Simulation summary

α-quartz SiO2 in P3221, Al on Si's site next to Sn on Si's site, net spin 1 μB at charge 0 and 0 μB at charge -1
functional: HISS
remark: the pair isn't bound at some charges; from an extrapolated curve; such barriers missed their lab check, and real ones can be far lower
classical hole capture barrier at charge -1 from the configuration coordinate diagram: 0.20 eV

monoclinic hafnium dioxide in P2_1/c, vacancy–nitrogen complex (Va_O–N_O), first O site 3-coordinate by Hf, mean 2.08 Å, second O site 3-coordinate by Hf, mean 2.08 Å, spin-only moments 1 μB (charge +2) and 0 μB (charge +1), charge +1 in a higher-lying local minimum
functional: HISS
remark: one charge is never the lowest (negative U); the host also self-traps holes; such barriers missed their lab check, and real ones can be far lower
classical hole capture barrier at charge +1 from the configuration coordinate diagram: 0.31 eV
Eb (Marcus), hole capture, q = +1: 0.29 eV

zinc-blende CdTe in F-43m, Cu on Cd's site, net spin 1 μB at charge 0 and 0 μB at charge -1
functional: r2SCAN
remark: from an extrapolated curve; such barriers missed their lab check, and real ones can be far lower
classical hole capture barrier at charge -1 from the configuration coordinate diagram: 0.09 eV

wurtzite GaN in P63mc, Li on Ga's site next to O on N's site, net spin 2 μB at charge +1 and 1 μB at charge 0
functional: DD-r2SCAN
remark: the carrier changes its orbital on the way; from an extrapolated curve; such barriers missed their lab check, and real ones can be far lower
classical barrier for electron capture at charge state +1 (configuration-coordinate diagram): 1.83 eV
classical hole capture barrier at charge 0 from the configuration coordinate diagram: 0.01 eV
Eb (Marcus), hole capture, q = 0: 0.02 eV

rhombohedral lanthanum aluminum oxide, vanadium atom occupying an aluminum lattice site, spin state with total moment 0 μB for defect charge +2 and 1 μB for defect charge +1
functional: DD-r2SCAN
remark: such barriers missed their lab check, and real ones can be far lower
classical hole capture barrier at charge +1 from the configuration coordinate diagram: 0.22 eV
Eb (Marcus), hole capture, q = +1: 0.19 eV

β-gallia, vacancy–nitrogen complex (Va_O–N_O), first O site 4-coordinate by Ga, mean 2.01 Å, second O site 3-coordinate by Ga, mean 1.87 Å, spin-only moments 1 μB (charge +2) and 0 μB (charge +1), charge +1 in a higher-lying local minimum
functional: DD-r2SCAN
remark: such barriers missed their lab check, and real ones can be far lower
classical barrier for electron capture at charge state +2 (configuration-coordinate diagram): 0.34 eV
Eb (Marcus), electron capture, q = +2: 0.34 eV

4H-carborundum, vacancy–silicon complex (Va_C–Si_C), hexagonal and quasi-cubic C sites, net spin 1 μB at charge +1 and 0 μB at charge 0, metastable configuration at charge +1
functional: r2SCAN
remark: such barriers missed their lab check, and real ones can be far lower
classical barrier for electron capture at charge state +1 (configuration-coordinate diagram): 0.92 eV
Eb (Marcus), electron capture, q = +1: 0.61 eV
classical hole capture barrier at charge 0 from the configuration coordinate diagram: 0.20 eV
Eb (Marcus), hole capture, q = 0: 0.10 eV

zinc-blende GaAs in F-43m, N on As's site next to interstitial H, net spin 1 μB at charge 0 and 0 μB at charge -1, in a metastable form at charge -1
functional: HSE06
remark: from an extrapolated curve; such barriers missed their lab check, and real ones can be far lower
classical hole capture barrier at charge -1 from the configuration coordinate diagram: 0.83 eV

wurtzite ZnO in P63mc, Tc on Zn's site, net spin 3 μB at charge +2 and 4 μB at charge +1, in a metastable form at charge +2
functional: DD-r2SCAN
remark: such barriers missed their lab check, and real ones can be far lower
classical barrier for electron capture at charge state +2 (configuration-coordinate diagram): 0.00 eV
Eb (Marcus), electron capture, q = +2: 0.00 eV
Eb (Marcus), hole capture, q = +1: 0.19 eV

indium gallium zinc oxide in P2/m, vacancy–gallium complex (Va_Zn–Ga_Zn), ordered cation arrangement, net magnetization 1 μB (q = 0), 0 μB (q = -1)
functional: DD-r2SCAN
remark: one charge is never the lowest (negative U); such barriers missed their lab check, and real ones can be far lower
classical barrier for electron capture at charge state 0 (configuration-coordinate diagram): 0.35 eV
Eb (Marcus), electron capture, q = 0: 0.44 eV
Eb (Marcus), hole capture, q = -1: 0.03 eV

bixbyite indium sesquioxide, calcium atom occupying an indium lattice site, at the In site with 6 O neighbors (average distance 2.18 Å), spin moment 1 μB in the 0 charge state and 0 μB in the -1 charge state
functional: HISS
remark: the same atoms are lower as another defect; the host also self-traps holes; from an extrapolated curve; such barriers missed their lab check, and real ones can be far lower
classical hole capture barrier at charge -1 from the configuration coordinate diagram: 0.00 eV
Eb (Marcus), hole capture, q = -1: 0.01 eV

rutile stannic oxide, nitrogen atom occupying an oxygen lattice site, spin state with total moment 1 μB for defect charge 0 and 0 μB for defect charge -1
functional: HISS
remark: such barriers missed their lab check, and real ones can be far lower
classical barrier for electron capture at charge state 0 (configuration-coordinate diagram): 0.02 eV
Eb (Marcus), electron capture, q = 0: 0.02 eV
classical hole capture barrier at charge -1 from the configuration coordinate diagram: 1.09 eV
Eb (Marcus), hole capture, q = -1: 1.03 eV